- rhombohedral Sn₃Ge₃Si₈ (space group R3m), As_Ge center (site 3 of 3), 1 of 9 replaced: r2SCAN unit cell dimension a 4.065 Å, c-axis length 69.36 Å, average nearest-neighbor distance at the 4-coordinate dopant site 2.481 Å, relative change in mean atomic volume 0.052 %
- monoclinic PtAg₃ (space group C2/m), (010) surface plane, thickness t = 4.2 Å: LDA average DOS within approximately ±0.2 eV of the Fermi level 0.472 states/eV per atom
- monoclinic dimagnesium tricarbide (Mg₂C₃) (space group C2/m), Ca_Mg center, 1 of 24 replaced: r2SCAN ΔE_sub -0.64 eV
- tetragonal MoSn₂O₆ (space group P4₂/mnm), F_O center (site 1 of 2), 1 of 24 replaced: HSE06 calculated width of the largest electronic gap close to EF 1.343 eV, calculated E_gap (HOMO-LUMO) 1.343 eV, net spin magnetisation per cell 9 μB, maximum local spin moment 1.912 μB
- monoclinic MgCd₃S₂Te₂ (space group Cm), (010) surface plane, thickness t = 10.9 Å: SCAN+rVV10 (remark: doubtful: it includes the strain energy of another functional's geometry) surface formation energy 0.44 J/m²
- tetragonal SrZn₁₁ (space group I4₁/amd), Cd_Zn center (site 1 of 3), 1 of 22 replaced: N12 (remark: doubtful: it includes the strain energy of another functional's geometry) ΔE_sub -0.01 eV
- Ga5AlP3As3 (space group P3m1), neutral H interstitial, 36-atom cell, from the pure elements: HSE06 (remark: doubtful: it includes the strain energy of another functional's geometry) ΔEf 2.35 eV
- monoclinic AgBS₂ (space group P2₁), (001) surface plane, thickness t = 14.2 Å: PBEsol average nearest-neighbor distance 1.972 Å, z_max − z_min of the slab's atomic positions 12.33 Å, shortest interatomic distance 1.779 Å
- triclinic diantimony trisulfide (Sb₂S₃) (space group P1̄): HSE06+D3(BJ) calculated width of the largest electronic gap close to EF 2.311 eV, calculated E_gap (HOMO-LUMO) 2.311 eV; vs measured: Sb2S3 (Pnma): band gap 1.7 eV (0 K)
- double perovskite MgLa₂IrO₆, (010) surface plane, thickness t = 11.2 Å: MACE-MPA-0 (machine-learned potential) surface formation energy 1.12 J/m²
- Pt₂Pd₂Sn, film with its surfaces parallel to the (100) planes, ~9 Å thick ({100} of the parent tetragonal lattice), outermost Pd replaced by Cu: PBEsol average nearest-neighbor distance 2.638 Å, height difference Δz between the highest and lowest atoms 8.026 Å, separation between a replacement atom and the closest atom in the rest of the thin film 2.495 Å
- Pt₃Cu, film with its surfaces parallel to the (110) planes, ~10 Å slab cut parallel to the {100} planes of the cubic parent structure: HSE06 WF 5.51 eV
- tetragonal Nb₃Au₂ (space group I4/mmm), Pt_Au center, 1 of 10 replaced: rev-vdW-DF2 (remark: doubtful: it includes the strain energy of another functional's geometry) ΔE_sub -0.63 eV
- orthorhombic lanthanum gallium oxide, P_O center (site 2 of 2), 1 of 24 replaced: r2SCAN net spin magnetisation per cell 1 μB, maximum local spin moment 0.393 μB
- SrRh2O6 (space group P-31m): PBEsol (remark: doubtful) compression modulus 96 GPa
- antiperovskite Fe₃NiN, Cu_Ni center, 1 of 8 replaced: HSE06 net spin magnetisation per cell 73.05 μB, maximum local spin moment 2.982 μB
- trigonal Rb₂NaIrCl₆ (space group P3̄m1): r2SCAN hole conductivity effective mass (directional harmonic mean) 3.025 m₀
- hexagonal SrPt₃Al₂ (space group P6/mmm): HSE06 average DOS within approximately ±0.4 eV of the Fermi level 0.205 states/eV per atom
- InGaPSb (space group Cm), (010) surface, 10.6 Å film: r2SCAN calculated direct band gap 1.133 eV
- orthorhombic YWO₄ (space group Cmmm), (010) surface plane, thickness t = 3.4 Å: r2SCAN (remark: doubtful) WF 3.31 eV
- trigonal CrTiHfN₃ (space group P3m1), (112̄0) surface plane, thickness t = 7.7 Å: r2SCAN (remark: not the ground state) average DOS within approximately ±0.2 eV of the Fermi level 0.287 states/eV per atom, spin polarization P close to the Fermi level -13.23 %, maximum local spin moment 3.176 μB
- tetragonal YCuAs₂ (space group I4/mmm): SevenNet-l3i5 (machine-learned potential) compression modulus 96 GPa
- tetragonal ScZrTiAl (space group P4/nmm), Zr_Ti⁰ center, 32-atom supercell, referenced to the pure elements: PBEsol ΔEf -0.02 eV
- hexagonal Ba₂SrAg₆ (space group P6/mmm): HSE06 compression modulus 32 GPa